DFT results

formula & symmetry & functional & remark & mixing enthalpy with respect to P4/mmm Ba₂TiSnO₆ and P4/mmm Ba₂ZrSnO₆ [meV per atom] \\
\hline
Ba4ZrTiSn2O12 & I4/mmm & r²SCANh & doubtful: it includes the strain energy of another functional's geometry & -2.811 \\